Calculated properties

A Ga atom (bonded to 4 O at 1.82 to 1.89 Å) in amorphous InGaZnO4 of low density (4.75 g/cm³) (defect-free, quenched sample 7) was studied in r2SCAN with semicore states (remark: such values missed their lab check; a learned potential made the glass; the sign means little, as η is near 1), where its gallium-71 quadrupolar coupling C_Q equals 14.2 MHz.